Calculated properties

When BaBr2O6 (110) [C2/c, no. 15] (12.3 Å film) is calculated with hybrid DFT (HSE06), the calculated minimum direct energy gap is 6.005 eV.
When CdHg2S3 [Cc, no. 9] is calculated with HISS+SOC, the calculated minimum direct energy gap is 1.341 eV.
When Al4AsGaSb4 (100) [Imm2, no. 44] (8.6 Å film) is calculated with HSEsol, the calculated minimum direct energy gap is 1.389 eV.
When AsCdSbSn (010) [Cc, no. 9] (17.9 Å film) is calculated with hybrid DFT (HSE06), the calculated minimum direct energy gap is 0.842 eV.